First-principles data

DFT-HSE06 gives a Ge dangling bond (backed by two Si and one Ge) near the interface of SiO2 on relaxed Si0.5Ge0.5(001) (0.5 Å into the Si0.5Ge0.5 from interface 2, total charge +1, reaction: Ge-H + H in a bond of the channel → bare Ge + H2) (remark: one path at one site in one model; the reactants have a lower arrangement; this method missed its lab check) an initial-state energy relative to an isolated neutral dangling bond, gas-phase H2 and a hole at the valence-band maximum of Si0.5Ge0.5 of -0.26 eV.